Q: What does r²SCAN give for hexagonal BrC₆S₂Sc₆Ta₃ [P6₃/mmc]?
A: The bulk modulus is 166 GPa.